compound & symmetry & system & functional & remark & weakest principal silicon-29 hyperfine coupling [MHz] & ²⁹Si hyperfine parameter A_2 (principal values ordered by magnitude) [MHz] & largest-magnitude principal value of the ²⁹Si hyperfine tensor [MHz] \\
\hline
elemental silicon & - & vacancy–B complex (VSi–BSi), charge -1, spin 1, about C3v symmetry, nucleus: Si with 4 Si at 2.36 to 2.37 Å, 3.99 Å from the atom with the most spin, mean of 6 alike & HSE06 & the isotropic part lacks core polarization & -11.1 & -11.5 & -17.3 \\
4H-SiC & P63mc & P on Si's site next to interstitial O, 4H polytype, charge 0, spin 1/2, on the hexagonal site of Si, about Cs symmetry, nucleus: Si with 4 C at 1.84 to 1.88 Å, 2.75 Å from the atom with the most spin & HSE06 & this charge is never the stable one; the isotropic part lacks core polarization & -17.7 & -18.0 & -19.5 \\